Simulation summary

Compound & Space group & Theory & Bulk modulus B [GPa] \\
\hline
BaRu2H6 & Fd-3m & r2SCAN meta-GGA & 99 \\
HfEr2S5 & Pbam & r2SCAN+rVV10 & 90 \\
Mg7Sc3N2 & P-3m1 & r2SCAN meta-GGA & 61 \\
manganese nickel nitride antiperovskite & - & r2SCAN meta-GGA & 137 \\
MgTe & R-3m & r2SCAN+rVV10 & 52 \\
Sr4Ge3O10 & I4/mmm & r2SCAN meta-GGA & 162 \\
AlIr4Sc3 & P4/mmm & DFT (PBEsol) & 198 \\
CuBaK & P-3m1 & r2SCAN meta-GGA & 9 \\
In2Nb11HfSb2 & Fmm2 & r2SCAN meta-GGA & 164 \\
ordered In0.5Ga0.5 & P4/mmm & DFT (PBEsol) & 51 \\
CaTiTaVCo2RuSb4 & R3m & DFT (PBEsol) & 111 \\
W4Ta3B2 & Cmmm & r2SCAN meta-GGA & 296 \\
Zr3CaN4 & Pm-3m & r2SCAN meta-GGA & 229 \\
Hf3NH2 & R-3m & DFT (PBEsol) & 178 \\
Y8Pt8O27 & Cm & r2SCAN meta-GGA & 202 \\
Zn2SiSe4 & I-42m & r2SCAN+rVV10 & 46 \\
LiVS2 (lithium vanadium disulfide) & C2/m & r2SCAN meta-GGA & 68 \\
Mg11ZnN2O20H14F8 & P1 & r2SCAN+rVV10 & 54 \\
Ge3Se2S & P2_1/m & r2SCAN+rVV10 & 28 \\
Mo4P3Te2 & R3m & r2SCAN+D4 & 79 \\
In2AgLiS4 & I-4 & r2SCAN+rVV10 & 50 \\
SnZn2Cs4GeTe8 & Cc & r2SCAN+rVV10 & 19 \\
AlTi4SiN2 & P-6m2 & r2SCAN meta-GGA & 178 \\
In8CuTc2 & P4/mmm & r2SCAN meta-GGA & 88 \\
BiSnCs & P-4m2 & r2SCAN meta-GGA & 10 \\
PrSb3S6 & P21/m & r2SCAN+rVV10 & 34 \\
CrMn4Cu2Al5Si6 & P4mm & r2SCAN meta-GGA & 182 \\
TiMgK2Si2 & P-4m2 & r2SCAN meta-GGA & 28 \\
Cu3CoMnGd & Amm2 & r2SCAN meta-GGA & 106 \\
ZnCu6Pd & Fm-3m & r2SCAN meta-GGA & 159 \\
KMgPO4·H2O & Pc & r2SCAN meta-GGA & 53 \\
Sc2W3O12 & Pbcn & r2SCAN meta-GGA & 35 \\